Computed values

According to HSE06 hybrid DFT, monoclinic AlNbO4 (C2/m) has a calculated width of the largest electronic gap close to E$_{F}$ of 5.227 eV and a calculated highest occupied to lowest unoccupied eigenvalue gap of 5.227 eV.
At the GGA-PBEsol level, In$_{5}$Ir$_{2}$Ba (Immm) (remark: without LO-TO splitting) shows a highest-frequency Γ mode without LO–TO splitting of 239 cm⁻¹.
According to GGA-PBEsol, Ti2RuSi2 (P4/mbm) has a formation energy of -0.84 eV/atom.
At the r2SCAN meta-GGA level, Hf$_{i}^{0}$ in ZrHfLa$_{4}$O$_{10}$ (Amm2) (48-atom supercell, referenced to the pure elements) shows a formation enthalpy of 2.01 eV.